First-principles data

| formula | symmetry | case | theory | remark | result |
|---|---|---|---|---|---|
| interstitial O near the interface of SiO2 on Si3N4 | - | 3.0 Å into the amorphous SiO2 from interface 1, bonded to 2 Si at charge 0, bonded to 2 Si at charge -2 | HSE06 | one site in one model; a metastable level; not converged with the cell's size; its depth differs with its charge; this method missed its lab check; includes rebonding | vertical charge transition level above the VBM of amorphous Si3N4 (charge -1 → -2) 4.37 eV; relaxation energy after the vertical transition from charge -1 to -2 2.79 eV; mass-weighted atomic displacement on charge capture or emission, ΔQ (-1/-2) 20.8 amu^½ Å |
| hydroxylated monoclinic HfO2(-111), with 2.3 terminal OH and 2.3 bridging OH per nm² | - | Cl atom (in Cl2OV; bonded to V, and to Hf of the surface) of the adsorbed product of the step O-H* + VOCl3 → O-VOCl2* + HCl, coverage 0.76 per nm² | r2SCAN+rVV10 | the product may have lower forms | Cl–V bond length 2.35 Å; Cl–Hf(surf) bond length 2.67 Å; vertical distance above the highest heavy atom of the adsorbate-free surface 0.8 Å |
| second intermediate in the aqueous oxidation of the Si-Si bond of SiF3-SiH2F (a cluster model of silicon) by H2O2 | - | 3 further explicit waters, etchant at 1 mol/L, multistep oxidation; at this point: with the bond whole | ωB97M-V/SMD//B3LYP-D4 | - | WBI of the Si–Si bond to the leaving group 0.86; IAO atomic charge at the Si centre 1.57 e; partial charge on the leaving silicon from intrinsic atomic orbital analysis 0.90 e |
| interstitial H near the interface of Si2N2O on Si(001) | - | 8.4 Å into the Si from interface 1, bonded to 2 Si at charge +1, bonded to 1 Si at charge -1 | HSE06 | one site in one model | spin-only total magnetic moment of the supercell, charge state 0 1 Bohr magnetons; shortest interatomic distance from the H atom to a bonded neighbour, Si, charge state 0 1.629 Å; IAO charge on the hydrogen atom (q = 0) -0.11 e; Hirshfeld spin moment of the Si atom carrying the most spin, charge state 0 0.17 Bohr magnetons |
| β-Si3N4(0001) at surface densities of 6.0 F nm⁻² and 6.0 NH nm⁻² | - | etch step (*N)2(*NH)SiF + COF2(g) → (*N)2SiF2 + *NH(COF) (COF2 breaking the Si-N back bond (to *NH)), computational cell spanning 1.50 nm² in the surface plane | r2SCAN+rVV10 | - | zero-point energy term ΔZPE in the reaction barrier from the adsorbed state 0.01 eV; ΔE_ZPE of the transition state vs. separated reactants 0.04 eV; change in zero-point energy upon adsorption, before reaction 0.02 eV; ZPE correction to ΔE_rxn (product relative to separated reactants) 0.08 eV |
| cubic diamond (C) | - | substitutional oxygen dopant paired with a substitutional aluminum dopant, charge 0, spin 1/2, about Cs symmetry, nucleus: C with 4 C at 1.50 to 1.55 Å, 1.5 Å from the atom with the most spin | DD-PBE0 on HSE06 geometries | - | ¹³C isotropic hyperfine parameter a_iso -22.4 MHz; axial component b of the carbon-13 hyperfine tensor (A∥ = a + 2b) -0.85 MHz; atomic spin population (Voronoi partitioning) -0.006 electrons |
| low-cristobalite SiO2(101) with 4.9 single silanol groups per square nanometre | - | reaction O-H* + O-SiCl3* → (O)2SiCl2* + HCl (later ligand exchange; following O-H* + SiCl4 → O-SiCl3* + HCl; the grafted Si is bonded to one O of the surface), cell cross-section 1.63 nm² parallel to the surface | HSE06-D3(BJ)//r2SCAN+rVV10 | not checked against measurements | net reaction energy to the desorbed, separated products 0.33 eV; energy change of reaction up to the adsorbed products -0.02 eV; E_des of the gaseous product 0.34 eV |
| reaction Ti(CH3CH(CH3)O)4* → Ti(CH3CH(CH3)O)3(CH3C(CH3)O)* + H* on Si-terminated C54-TiSi2(111) precovered with 2.8 CH3CH(CH3)O per nm² | - | 1.82 nm² of surface per periodic cell | optB88-vdW//rev-vdW-DF2 | the same calculation in rev-vdW-DF2 missed its lab check on clean surfaces' barriers; the surface itself rearranges; the search may have missed a lower arrangement of the layer | Ea from the adsorbed reactant 1.66 eV; apparent activation energy relative to the gas-phase reactant 0.27 eV |
| Si–Si bond oxidation in SiH2(SiH3)-SiH3 (Si cluster model) by aqueous HO2⁻ | - | 1 mol L⁻¹ etchant, stepwise oxidation mechanism, no extra explicit waters | PBE0-D3(BJ)/SMD//B3LYP-D4 | this method missed its lab check; no saddle was found, so a constrained structure stands in for it; with so few waters the separated reactants lie too high, so the etchant seems too reactive | free energy of the Si–O bond-forming transition state TS1 relative to the isolated reactants at 25 °C 31.1 kJ mol⁻¹ |
| clean α-Al2O3(1-102) surface | - | ordered monolayer of the amine C6H7N (R-NH2 → RNH2*, R = phenyl), 4.11 molecules/nm², 2 per cell | rev-vdW-DF2 | - | mean molecule–substrate bond count 1 per molecule; average N–Al bond length (molecule–surface) 2.04 Å |
| a single W adatom on one layer of pseudomorphic Au on Ru(0001) | - | - | transition-state theory on RPBE with r2SCAN+rVV10's prefactor | not checked against measurements; the adatom is metastable, as it's lower once it enters or rearranges the surface; functionals disagree on its spin; the added element's arrangement is assumed; the prefactor is assumed, and may be tenfold off; only a scale, as the barrier is under 3 kT | atomic exchange rate per path, adatom with surface atom, at 400 °C 1.5e+11 s⁻¹ |
| complex of one oxygen vacancy and 2 hydrogen atoms near the a-HfO2/a-SiO2 interface | - | 2.7 Å into the a-HfO2 from interface 1 | HSE06 | one site in one model | spin-only total magnetic moment of the supercell, charge state +1 1 Bohr magnetons; Hirshfeld spin moment of the Hf atom carrying the most spin, charge state +1 0.29 Bohr magnetons |
| decomposition of SiCl4* to SiCl3* + Cl* on Ru/Si-terminated RuSi(110) in the CsCl structure type, preloaded with 6.2 Cl/nm² | - | 0.97 nm² of surface per periodic cell | optB88-vdW//rev-vdW-DF2 | the same calculation in rev-vdW-DF2 missed its lab check on clean surfaces' barriers; the search may have missed a lower arrangement of the layer; DFT didn't follow the whole path | Ea from the adsorbed reactant 1.55 eV; apparent activation energy relative to the gas-phase reactant 1.09 eV |
| hexafluorobutadiene adsorbed on bare MgO(100) | - | associative (non-dissociative) adsorption at 0.71 nm⁻² | r2SCAN+rVV10 | not checked against measurements; at best metastable, as a reacted form is lower in r2SCAN+rVV10 | E_slab+ads − E_slab − E_ads,free -1.16 eV |
| InSb (F-43m) with Zn on 1.56% of the In sites (2.3×10²⁰ cm⁻³) | - | periodic array of neutral dopants, at the undoped r2SCAN+rVV10 lattice, no spin-orbit coupling | LAK on r2SCAN geometries | not checked against measurements | number of valence-band holes per acceptor 1 |
| HfZrO4 | Pc, No. 7 | cobalt substituting for hafnium, polar orthorhombic phase, Hf and Zr in alternate (001) planes, charge -2, spin 3/2, about C1 symmetry, nucleus: Zr with 7 O at 1.98 to 2.29 Å, 3.6 Å from the atom with the most spin | PBEsol on HSE06 geometries | not checked against measurements; the sign means little, as η is near 1 | quadrupolar coupling constant of ⁹¹Zr -27.9 MHz |
| adsorbed CH2OH on Me-amd-precovered (2.5 nm⁻²) Ir(111) | - | 1.61 nm² cell, Me-amd: N,N'-dimethylacetamidinate | r2SCAN+rVV10//rev-vdW-DF2 | the same calculation in rev-vdW-DF2 missed its lab check on clean surfaces; the clean surface's cell may differ in width | adsorption energy difference from the bare surface (positive if weaker) 0.20 eV |
| w-AlN | - | molybdenum substituting for aluminum, net spin moment: 1 μB for charge +2, 2 μB for charge +1 | r2SCAN + one-dimensional multiphonon theory with HSE06 coupling | from an extrapolated curve; other routes probably dominate; such values missed their lab check badly, and real capture can be far faster | hole trapping cross-section at room temperature, direct multiphonon mechanism, trap charge +1 before capture 8.1e-22 cm² |
| amorphous In-Ga oxide (In:Ga = 2:1) | - | O atom (bonded to 2 In and 1 Ga; 2.70 Å from the defect) at an O vacancy (charge 0; the missing O was bonded to 3 In; nearest metals In at 1.7 Å, In at 2.0 Å, In at 2.2 Å, In at 3.2 Å and In at 3.3 Å) | LAK on r2SCAN geometries | such values missed their lab check; a learned potential made the glass | ¹⁷O NMR quadrupolar coupling parameter C_Q 5.14 MHz |
| aqueous conversion of [Si(C9H6NO)(OH)4]⁻ (trigonal bipyramidal, singlet, ligand bound by 1 phenolic O) to [SiO(C9H6NO)(OH)2]⁻ (tetrahedral, singlet, ligand bound by 1 phenolic O) | - | balanced by liquid water; ligand, in any protonation state: 8-hydroxyquinolinate | r2SCAN-D4/SMD//B3LYP-D4 with no outer waters | not checked against measurements | ΔG⦵ at 25 °C -0.2 kJ mol⁻¹ |
| amorphous InGaO_x (In/Ga = 1/5) | - | O atom (of a hydroxyl; neighbours Ga at 1.89 Å (which has 4 O), Ga at 1.90 Å (4 O); H at 1.018 Å; 1.02 Å from the defect) at interstitial H (charge +1; as a hydroxyl; nearest metals Ga at 2.3 Å, Ga at 2.5 Å, Ga at 2.6 Å, Ga at 3.0 Å and Ga at 3.2 Å), convolved with a 1 eV broadening function, energies calibrated on the observed peak of ZnO | LAK with a full core hole on r2SCAN geometries | such values missed their lab check; a learned potential made the glass | photon energy at which the O K-edge absorption cross section first reaches 0.25 Mb 534.11 eV; center of gravity of the O K-edge absorption from 528 to 548 eV 539.77 eV; O K-edge XAS peak position (1st of 2 peaks) 536.2 eV; absorption peak position E_peak at the O K edge (peak 2 of 2) 539.8 eV |
| single tantalum atom on the (211) face of tungsten | - | - | PBEsol | - | energy change on exchange with a top-layer atom 0.006 eV |
| rutile-structured TiO2 with 1 magnesium substituted for titanium and 1 missing oxygen atom per 8 formula units | - | (101) film strained to lattice-match RuO2, minimum-energy configuration among those sampled, P1 space group | PBEsol | not checked against measurements; for one orientation of the dopants; the film keeps a shear from its dopants' order | film in-plane strain set through the basal cell parameter (positive in tension) -3.11 %; in-plane strain imposed via lattice parameter c (positive = tensile) 4.05 % |
| Nb_i in amorphous Ru50Zr50 | - | relaxation started from the biggest holes in the network, averaged over sites | PBEsol on r2SCAN geometries | the same calculation in r2SCAN missed its lab check; a learned potential made the glass; some hops end in hardly any well; single hops understate the barrier to diffusion | lowest hopping barrier (single jump) 1.30 eV |
| amorphous In-Ga-Zn-O (In:Ga:Zn = 3:2:1) | - | O atom (bonded to 1 In and 3 Ga; to 1 In and 2 Ga without the defect; 3.23 Å from the defect) at an O vacancy holding two H (charge +2; as one H on metal and a hydroxyl; the missing O was bonded to 2 In and 2 Ga; nearest metals Ga at 1.7 Å, In at 2.3 Å, In at 2.4 Å, Ga at 2.6 Å and In at 3.5 Å) | HSE06 on r2SCAN geometries | such values missed their lab check; a learned potential made the glass; the sign means little, as η is near 1 | ¹⁷O NMR quadrupolar coupling parameter C_Q 1.48 MHz |
| a-GeSe2 | - | reaction Se-Se + H2S → Se-SH + H-Se of one molecule with one Se-Se bond, at one 2.36 Å bond picked as typical, with the attacked Se bonded to 1 Se and 1 Ge, and the leaving Se to 1 Ge and 1 Se at an angle of 98° to the bond | r2SCAN+rVV10 | a learned potential made the glass; other bonds change too; the highest of 2 saddles | ΔE_ZPE at the TS (vs. free gas + empty glass) 0.04 eV |
| a-Y2O3 | - | one He atom, at one cell's bottleneck, in a ring of 3 Y and 3 O atoms, centred 1.77 Å from the nearest atom of the undisturbed glass, closest contact He to O 2.06 Å | rev-vdW-DF2 on r2SCAN+rVV10 geometries | not checked against measurements; a learned potential made the glass; bonds of the glass change; counted from a lower form of the glass | percolation barrier for permeation through the glass, measured from the free gas 1.68 eV; diffusion activation energy ED (maximum along the most favourable pathway through the glass, measured from the most stable site) 1.39 eV |
| amorphous GaZnO_x (Ga/Zn = 2/1) | - | Ga atom (with a share of the trapped electrons; neighbours O at 1.92, 2.02 and 2.03 Å; nearest metal Zn at 2.49 Å; 3.87 Å from the defect) at an O vacancy holding one H (charge -1; as H on metal; the missing O was bonded to 2 Ga and 1 Zn; nearest metals Ga at 1.7 Å, Zn at 2.0 Å, Ga at 2.5 Å, Zn at 3.0 Å and Ga at 3.1 Å) | r2SCAN | such values missed their lab check; a learned potential made the glass; metals trap two of the electrons | ⁷¹Ga NMR quadrupolar coupling parameter C_Q -31.7 MHz; ηQ 0.52 |
| Al(CH3)2 on θ-CuAl2(001), Al-terminated, precovered with dmap at 2.2 nm⁻² | - | 1.83 nm² cell, dmap: 1-dimethylamino-2-propoxide | rev-vdW-DF2 | this method missed its lab check on clean surfaces; the surface itself rearranges | formation energy referenced to solid Al and gas-phase CH4 and H2 0.87 eV |
| Ru(CO)4* → Ru(CO)3* + CO* on H-precovered, Al-terminated RuAl(100) (13.0 H/nm²) | - | 1.07 nm² of surface per periodic cell | harmonic transition-state theory on r2SCAN+rVV10//rev-vdW-DF2 | the same calculation in rev-vdW-DF2 missed its lab check on clean surfaces' barriers; the saddle has no imaginary mode on a rigid slab; the layer rearranges into a higher form than its reference, and a lower one may exist; may be too fast, as any rise to the separated fragments isn't counted | log10(sr) at 300 °C, with sr the reactive sticking coefficient without blocking by the layer 0.0 |
| amorphous InZnO_x (In/Zn = 5/1) | - | In atom (bonded to 5 O; 3.62 Å from the defect) at an O vacancy with one H 2.3 Å away (charge -1; as H on metal; the missing O was bonded to 1 In and 2 Zn; the metals nearest to the vacant site are Zn at 1.5 Å, Zn at 1.6 Å, In at 1.8 Å, In at 3.0 Å and In at 3.7 Å) | HSE06 on r2SCAN geometries | such values missed their lab check, which had only other elements; a learned potential made the glass; it may ionize in a larger cell; metals trap two of the electrons, and in HSE06 such forms are almost never as stable as charge +1 | ¹¹⁵In NQCC (C_Q) 120 MHz |
| nitrogen-doped polar orthorhombic ZrO2 (space group Pca2_1), N on 3.12% of anion sites, compensating V_O on 1.56% of O sites | - | (001) thin film, ε_biaxial = -2%, Zr32O61N2 supercell, coherent switching via Pbcm with oxygen passing through the cation layers | LDA | not checked against measurements | ferroelectric switching energy barrier 131.7 meV per formula unit; energy of the switched state referenced to the as-built state, dopants staying on the same sites 17.8 meV per formula unit; Ps = ΔP/2 along the c axis 66.9 μC/cm² |